compound  system  method  remark  result
amorphous HfO2 with 6.7 OH per nm²  reaction O-H* + HfCp(NMe2)3 → O-Hf(C5H5)(NMe2)2* + HNMe2 (HfCp(NMe2)3 = (cyclopentadienyl)tris(dimethylamido)hafnium) at a full inhibitor layer of 1-octanethiol (bound by OctSH + OH* → C8H17S* + H2O; 4.2 per nm²), less one molecule per cell,, 1.19 nm² cell  rev-vdW-DF2//r²SCAN+rVV10  not checked against measurements; a spectator ligand has slipped on or left its metal; a surface atom is drawn up, over an unknown barrier; one patch of a glass that a learned potential made  E(adsorbed products) − E(separated reactants) 0.97 eV
bare C54-TiSi2(001) slab  reaction [C5H4N]* + HfCl4 → Cl* + [C5H4N]HfCl3* at a full inhibitor layer of pyridine (bound by pyridine → C5H4N* + H*; 3.8 per nm²), less one molecule per cell,, A = 1.57 nm², P = 10 Pa  transition-state theory on optB88-vdW//r²SCAN+rVV10  not checked against measurements; a lower path may exist; from a constrained structure, not a true saddle; the product can fall back, so it assumes a further step that takes 1 s; the slab has a lower form; the top may be a constrained point on the way into the layer; with estimated vibrations  log10(net TOF / s⁻¹) at 150 °C, without competing reactions -22.1; log10(net TOF / s⁻¹) at 250 °C, without competing reactions -17.9; log10(net TOF / s⁻¹) at 350 °C, without competing reactions -15.1
wurtzite CoO(0001) with 5.7 bridging OH per nm² (a model of native cobalt oxide)  reaction O-H* + Mo(PhEt)2 → O-Mo(PhEt)(PhEt·H)* (Mo(PhEt)2 = bis(ethylbenzene)molybdenum), cell footprint 1.40 nm²  r²SCAN+rVV10  -  H-C distance of the bond formed in the reaction, in the product geometry 1.12 Å; Mo-O distance of the bond formed in the reaction, in the product geometry 1.97 Å
clean Cu(111) surface  (cyclopentadienyl)tris(dimethylamido)hafnium adsorbed on a full inhibitor layer of butyltrihydroxysilane (bound by Si(nBu)(OH)3 → SiC4H11O3* + ½ H2; 5.4 per nm²), A = 1.48 nm², P = 10 Pa  transition-state theory on r²SCAN+rVV10  not checked against measurements; the reference layer relaxed to a lower form; with estimated vibrations  log₁₀ of the equilibrium fractional surface coverage of the undissociated molecule at 250 °C, reactions excluded -10.5
amorphous Ta2O5 with 4.7 OH per nm², carrying the product of Ru(PhEt)(Et-chd) → RuC8H12* + C8H10* (and then C8H10 leaves to the gas)  reaction Ru(Et-chd)* + H2 → Ru(H2)* + Et-chd (with the co-reactant's H-H bond parted), A = 1.27 nm², P = 10 Pa  transition-state theory on rev-vdW-DF2//r²SCAN+rVV10  not checked against measurements; a barrierless path may exist; a higher saddle may lie on the way; a lower path may exist; includes a rearrangement of the surface; one patch of a glass that a learned potential made; the precursor's own reaction is doubtful; the slab has a lower form  log10(net TOF / s⁻¹) at 150 °C, without competing reactions -13.1; log10(net TOF / s⁻¹) at 250 °C, without competing reactions -10.1; log10(net TOF / s⁻¹) at 350 °C, without competing reactions -8.0; log10(net TOF / s⁻¹) at 450 °C, without competing reactions -6.5
amorphous MoO3 surface bearing 4.1 OH groups per square nanometer, a model of the native oxide on Mo metal  reaction O-H* + MoCl5 → O-MoCl4* + HCl at a full inhibitor layer of bis(dimethylamino)dimethylsilane (bound by SiMe2(NMe2)2 + H* → SiC4H12N* + C2H7N; 2.0 per nm²), less one molecule per cell,, cell footprint 1.46 nm²  HSE06-D3(BJ)//r²SCAN+rVV10  not checked against measurements; one patch of a glass that a learned potential made; the reference layer relaxed to a lower form; the top may be a constrained point on the way into the layer  transition-state energy referenced to the reactants at infinite separation -0.99 eV; increase in TS energy caused by the inhibitor, relative to the uninhibited surface, each at its best site -0.87 eV
amorphous RuO2 film on Ru(0001) bearing 3.8 OH/nm² (model of the native oxide on Ru)  reaction [C4H10O3P]H* + Ru(EtCp)2 → [C4H10O3P]Ru(EtCp)* + EtCpH (Ru(EtCp)2 = bis(ethylcyclopentadienyl)ruthenium) at a full inhibitor layer of butylphosphonic acid (bound by BuPO3H2 + OH* → PC4H10O3* + H2O; 3.8 per nm²), cell footprint 1.57 nm²  optB88-vdW//r²SCAN+rVV10  not checked against measurements; a spectator ligand has slipped on or left its metal; its electronic state is in doubt; one patch of a glass that a learned potential made  E(adsorbed products) − E(separated reactants) 1.35 eV
clean W(110) surface  H2O adsorbed on a full inhibitor layer of trimethoxy(phenyl)silane (bound by SiPh(OMe)3 → SiC9H13O3* + ½ H2; 1.3 per nm²), cell footprint 1.48 nm²  RPBE//r²SCAN+rVV10  r2SCAN+rVV10 missed its lab check on layers' densities and losses; includes a rearrangement of the surface; some of the layer's molecules broke further as it was packed  adsorption energy for molecular (undissociated) adsorption, negative if favourable -0.26 eV
clean Pt(111) surface  reaction Ru(acac)3 → Ru(acac)2* + acac* (Ru(acac)3 = tris(acetylacetonato)ruthenium), cell footprint 1.67 nm²  rev-vdW-DF2//r²SCAN+rVV10  not checked against measurements; a structure isn't fully relaxed; its electronic state is in doubt  ΔE_rxn (separated reactants → adsorbed products, surface annealed) -2.07 eV
bare TiN(100) slab  RuO4 adsorbed on a full inhibitor layer of butanal (bound by butanal → C4H7O* + ½ H2; 5.6 per nm²), less one molecule per cell,, cell footprint 1.78 nm²  optB88-vdW//r²SCAN+rVV10  not checked against measurements  adsorption energy for molecular (undissociated) adsorption, negative if favourable -2.41 eV
a-Al2O3 (7.2 OH/nm²)  reaction O-H* + MoCl5 → O-MoCl4* + HCl at a full inhibitor layer of trimethoxy(phenyl)silane (bound by SiPh(OMe)3 + H* → SiC8H11O2* + CH4O; 1.8 per nm²), less one molecule per cell,, cell footprint 1.11 nm²  HSE06-D3(BJ)//r²SCAN+rVV10  not checked against measurements; one patch of a glass that a learned potential made; the slab has a lower form  transition-state energy referenced to the reactants at infinite separation -1.17 eV; activation barrier relative to the adsorbed state 0.63 eV; increase in TS energy caused by the inhibitor, relative to the uninhibited surface, each at its best site 0.27 eV; E(adsorbed products) − E(separated reactants) -2.18 eV; overall energy change of reaction from isolated reactants to isolated products -1.86 eV
amorphous SiO2 with 4.1 OH per nm²  MoO2Cl2 adsorbed on a full inhibitor layer of octylphosphonic acid (bound by OctPO3H2 + OH* → PC8H18O3* + H2O; 4.1 per nm²), less one molecule per cell,, 1.45 nm² cell  rev-vdW-DF2//r²SCAN+rVV10  not checked against measurements; one patch of a glass that a learned potential made; the reference layer relaxed to a lower form; the slab has a lower form  adsorption energy for molecular (undissociated) adsorption, negative if favourable -0.33 eV
clean Ir(111) surface  full inhibitor layer of (dimethylamino)trimethylsilane (bound by SiMe3(NMe2) → SiC5H14N* + ½ H2), 1.59 nm² surface unit cell, packing density 1.9 molecules/nm²  r²SCAN+rVV10  this method missed its lab check on layers' densities and losses  mean ΔE_rxn per molecule -1.21 eV
amorphous Si3N4 surface with 4.3 NH2 nm⁻² and 4.3 NH nm⁻²  tetrakis(dimethylamido)hafnium adsorbed on a full inhibitor layer of (3-aminopropyl)triethoxysilane (bound by APTES → SiC9H22NO3* + H*; 1.7 per nm²), cell footprint 1.16 nm²  ωB97M-V//r²SCAN+rVV10  not checked against measurements; one patch of a glass that a learned potential made; the reference layer relaxed to a lower form; the slab has a lower form  adsorption energy for molecular (undissociated) adsorption, negative if favourable -1.08 eV
bare Ru(0001)  reaction [C4H9S]* + TiBr4 → Br* + [C4H9S]TiBr3 at a full inhibitor layer of butanethiol (bound by BuSH → C4H9S* + ½ H2; 5.7 per nm²), 1.57 nm² cell, gas at 10 Pa  transition-state theory on rev-vdW-DF2//r²SCAN+rVV10  not checked against measurements; from a constrained structure, not a true saddle; the top may be a constrained point on the way into the layer; with estimated vibrations  activation energy for reaction out of the adsorbed state from the Arrhenius equation at 400 °C 3.29 eV; log10(k/s⁻¹) from the adsorbed state at 400 °C -11.8; log10 of the reaction probability at 400 °C -24.8
clean Rh(111) surface  reaction MoO2Cl2 → MoO2Cl* + Cl* at a full inhibitor layer of butanethiol (bound by BuSH → C4H9S* + ½ H2; 7.0 per nm²), cell footprint 0.99 nm²  optB88-vdW//r²SCAN+rVV10  not checked against measurements; a product has no bond to the surface, and might desorb; includes a rearrangement of the surface; its electronic state is in doubt; r2SCAN+rVV10's magnetism here may be an artefact; the inhibitors move aside, over an unknown barrier  E(adsorbed products) − E(separated reactants) -0.21 eV